First-principles data

Formula & Space group & Case & Method & Remark & Result \\
\hline
Mo/Ag(2 ML)/W(110) (single adatom, pseudomorphic film) & - & - & transition-state theory on PBEsol with r²SCAN+rVV10's prefactor & not checked against measurements; the added element's arrangement is assumed; the prefactor is assumed, and may be tenfold off & adatom-surface atom exchange rate per path at 25 °C 0.0067 s⁻¹; adatom-surface atom exchange rate per path at 100 °C 5.5 s⁻¹; adatom-surface atom exchange rate per path at 250 °C 11000 s⁻¹; adatom-surface atom exchange rate per path at 400 °C 780000 s⁻¹ \\
bilayer of α-In2Se3-type Ga2Se3 (fourfold side up) on α-In2Se3-type Ga2Se3 (fourfold side down) midway between AbBcA BcAaB and AbBcA CaBbC stacking & - & stacking notation starts at the bottom, capitals mark anions & r²SCAN+rVV10 & not checked against measurements & energy relative to AbBcA BcAaB stacking 20.10 meV per unit cell; vdW gap d_vdW (atomic plane to atomic plane) 3.356 Å \\
[CH3][N]1[Si]2[N]([CH3])[C]12[CH3] adsorbed on Ru(10-11) & - & - & rev-vdW-DF2 & this method missed its lab check; a bond is so stretched that an adsorbate may be little more than its pieces & formation energy referenced to gas-phase CH4, NH3, SiH4 and H2 0.99 eV \\
EtCOOH adsorbed on bare θ-TaN(0001), ending in Ta & - & coverage 1.12 per nm², intact & r²SCAN+rVV10 & the surface is metastable, as it has a lower form; at best metastable, as a reacted form is lower in r2SCAN+rVV10 & deformation energy of the substrate 0.15 eV; adsorbate preparation energy 4.56 eV; interaction term of the adsorption energy, with adsorbate and surface in their deformed geometries -7.63 eV; nonlocal dispersion component of E_ads -0.49 eV \\
Si & Fd-3m & Bi substituting for Si at the (111) coherent twin boundary, q = 0, impurity together with the carrier it contributes, as at high dopant concentration & r²SCAN (VASP) & - & QTAIM charge of Bi in the site adjacent to the fault plane -0.2 e; d_min(Bi–Si) at the site closest to the fault plane 2.627 Å; Bi off-site displacement (site nearest the fault plane) 0.00 Å; QTAIM charge of Bi at a site remote from the fault -0.2 e; distance from Bi to its nearest Si neighbor in the bulk-like region far from the fault 2.628 Å; off-center displacement of Bi far from the fault 0.00 Å \\
Pca2₁ HfO2 & - & (001) film, biaxial in-plane strain of +2% & r²SCAN+rVV10 & - & mean Born charge of hafnium 5.20 e; mean Born charge of oxygen -2.60 e \\
the reaction NH3* → NH2* + H* on Mo(110) precovered with 1.7 (CH3)3CN per nm² & - & 1.75 nm² cell & rev-vdW-DF2 & not checked against measurements & reaction energy relative to isolated adsorbed species, without coadsorbate interactions -0.99 eV \\
a 6-layer stack of WSe2 in AbA BcB CaC AbA BcB CaC stacking & - & sites lettered from the bottom, anions in capitals & LDA & not checked against measurements & lattice constant a (taken from the isolated layer and kept fixed) 3.252 Å; electrostatic potential step Δφ across the slab (vacuum above minus below) -330.4 mV; 2D polarization P_z (+z upward, normal to the layers) -2.925 pC/m \\
clean Cu(111) surface & - & surface Cu atom (bonded to 9 Cu, and to C of the adsorbate; 0.1 Å above the adsorbate-free surface's top heavy atom) beside intact adsorbed CF3, coverage = 1.14/nm2 & r²SCAN ΔSCF on r²SCAN+rVV10 geometries & its lab check passed, but had no case like this & Fermi-referenced Cu 2p3/2 XPS binding energy calibrated to a single measured peak 932.95 eV; copper 2p3/2 core-electron binding energy shift (ΔCEBE) from the same level in the substrate 0.15 eV; initial-state term of ΔE_B(Cu 2p3/2) relative to the substrate line 0.46 eV; core-hole screening contribution to the Cu 2p3/2 BE shift relative to the substrate signal -0.31 eV \\
CH3CH(CH3)NCHCO adsorbed on the Ni (111) facet & - & - & rev-vdW-DF2 & - & Bader charge on the adsorbate (net) -0.57 e; work-function difference between the surface with and without the adsorbate, one adsorbate per 0.85 nm² -1.20 eV; ω_max of the adsorbate (harmonic) 3020 1/cm \\
protolytic elimination of CH4 from SiCl(CH3)3 + N2H4 to form SiCl(CH3)2(NHNH2) in the gas phase & - & - & PW6B95-D3(BJ)//ωB97X-D3(BJ) & - & molar reaction enthalpy Δ_rH at T = 298 K -66.7 kJ mol⁻¹ \\
Ge(100)-(2×1) with one OH and one H coadsorbed on each dimer in a non-alternating arrangement along the row & - & Si atom (in C3H9Si; bonded to 3 C, and to O of the surface) of the adsorbed product of the step O-H* + SiMe3(NMe2) → O-SiMe3* + HNMe2, coverage = 0.78/nm2 & r²SCAN+rVV10 & the product may have lower forms & bond length d(Si-C) 1.86 Å; Si–O(surf) bond length 1.66 Å; z − z(top heavy atom of the adsorbate-free surface) 1.3 Å \\